Simulation summary

With HSE06, we obtain for Sn on Hf's site in monoclinic HfO2 (P21/c) (in its lowest form at each charge) (remark: the supercell may bias an open shell's anisotropy; not checked against measurements) a change in formation energy at a hydrostatic volume change of -1.5% (charge +1, Fermi level at the valence band top) of 12 meV, a change in formation energy at a hydrostatic volume change of +1.5% (charge +1, Fermi level at the valence band top) of -28 meV, a change in formation energy at -2% biaxial strain in the (001) plane (charge +1, Fermi level at the valence band top) of -78 meV, a change in formation energy at +2% biaxial strain in the (001) plane (charge +1, Fermi level at the valence band top) of -11 meV, a change in formation energy at -1% strain under uniaxial stress along [100] (charge +1, Fermi level at the valence band top) of -6 meV and a change in formation energy at +1% strain under uniaxial stress along [100] (charge +1, Fermi level at the valence band top) of 1 meV.

With HSE06, we obtain for F on C's site next to N on C's site in 4H-SiC (P63mc) (in its lowest form at each charge) (remark: not checked against measurements) a change in formation energy at a hydrostatic volume change of -1.5% (charge -1, Fermi level at the valence band top) of 128 meV, a change in formation energy at a hydrostatic volume change of +1.5% (charge -1, Fermi level at the valence band top) of -134 meV, a change in formation energy at +2% biaxial strain in the (001) plane (charge -1, Fermi level at the valence band top) of -255 meV and a change in formation energy at +1% strain under uniaxial stress along [100] in the most favourable orientation (charge -1, Fermi level at the valence band top) of -87 meV.

Calculations on a P_Si-Vac_O pair in α-quartz SiO₂ (P3₂21) (lowest-energy configuration for each charge state) with HSE06 (remark: depends on the cell's size; not checked against measurements) yield a change in formation energy at a hydrostatic volume change of -1.5% (charge -1, Fermi level at the valence band top) of -30 meV, a change in formation energy at a hydrostatic volume change of +1.5% (charge -1, Fermi level at the valence band top) of 40 meV, a change in formation energy at -2% biaxial strain in the (001) plane (charge -1, Fermi level at the valence band top) of 104 meV, a change in formation energy at -1% strain under uniaxial stress along [100] in the most favourable orientation (charge -1, Fermi level at the valence band top) of -17 meV and a change in formation energy at +1% strain under uniaxial stress along [100] in the most favourable orientation (charge -1, Fermi level at the valence band top) of -75 meV.

With HSE06, we obtain for Ptᵢ in corundum (Al₂O₃) (lowest-energy configuration for each charge state) (remark: not checked against measurements) a change in formation energy at a hydrostatic volume change of -1.5% (charge +2, Fermi level at the valence band top) of 510 meV, a change in formation energy at a hydrostatic volume change of +1.5% (charge +2, Fermi level at the valence band top) of -497 meV, a change in formation energy at -2% biaxial strain in the (001) plane (charge +2, Fermi level at the valence band top) of 937 meV, a change in formation energy at +2% biaxial strain in the (001) plane (charge +2, Fermi level at the valence band top) of -499 meV, a change in formation energy at -1% strain under uniaxial stress along [100] in the most favourable orientation (charge +2, Fermi level at the valence band top) of 119 meV and a change in formation energy at +1% strain under uniaxial stress along [100] in the most favourable orientation (charge +2, Fermi level at the valence band top) of -147 meV.

Calculations on Coᵢ in diamond cubic Si (lowest-energy configuration for each charge state) with HSE06 (remark: the spin is unsure; a charge isn't stable at this strain) yield a change in formation energy at a hydrostatic volume change of -1.5% (charge 0) of 56 meV, a change in formation energy at -2% biaxial strain in the (001) plane (charge 0) of 88 meV, a change in formation energy at +2% biaxial strain in the (001) plane (charge 0) of -91 meV, a change in formation energy at -1% strain under uniaxial stress along [110] (charge 0) of 22 meV and a change in formation energy at +1% strain under uniaxial stress along [110] (charge 0) of -20 meV.

With HSE06, we obtain for a Si_Al-Si_Al pair in wurtzite AlN (lowest-energy configuration for each charge state) (remark: not checked against measurements) a change in formation energy at a hydrostatic volume change of -1.5% (charge 0) of 12 meV, a change in formation energy at a hydrostatic volume change of +1.5% (charge 0) of -16 meV, a change in formation energy at -2% biaxial strain in the (001) plane (charge 0) of -118 meV, a change in formation energy at +2% biaxial strain in the (001) plane (charge 0) of 44 meV, a change in formation energy at -1% strain under uniaxial stress along [100] in the most favourable orientation (charge 0) of -64 meV and a change in formation energy at +1% strain under uniaxial stress along [100] in the most favourable orientation (charge 0) of -13 meV.

Calculations on Hf_Si in β-Si₃N₄ (lowest-energy configuration for each charge state) with HSE06 (remark: the supercell may bias an open shell's anisotropy; not checked against measurements) yield a change in formation energy at a hydrostatic volume change of -1.5% (charge -1, Fermi level at the valence band top) of 332 meV, a change in formation energy at a hydrostatic volume change of +1.5% (charge -1, Fermi level at the valence band top) of -328 meV, a change in formation energy at -2% biaxial strain in the (001) plane (charge -1, Fermi level at the valence band top) of 535 meV, a change in formation energy at +2% biaxial strain in the (001) plane (charge -1, Fermi level at the valence band top) of -544 meV, a change in formation energy at -1% strain under uniaxial stress along [100] in the most favourable orientation (charge -1, Fermi level at the valence band top) of 22 meV and a change in formation energy at +1% strain under uniaxial stress along [100] in the most favourable orientation (charge -1, Fermi level at the valence band top) of -169 meV.

With HSE06, we obtain for a vanadium-for-Ga substitution in ZnGaInO₄ (P2/m) (ordered cations, ground-state configuration in each charge state) (remark: the supercell may bias an open shell's anisotropy; not checked against measurements) a change in formation energy at a hydrostatic volume change of -1.5% (charge 0) of 28 meV, a change in formation energy at a hydrostatic volume change of +1.5% (charge 0) of -26 meV, a change in formation energy at -2% biaxial strain in the (001) plane (charge 0) of 46 meV, a change in formation energy at +2% biaxial strain in the (001) plane (charge 0) of -18 meV, a change in formation energy at -1% strain under uniaxial stress along [100] (charge 0) of -2 meV and a change in formation energy at +1% strain under uniaxial stress along [100] (charge 0) of 2 meV.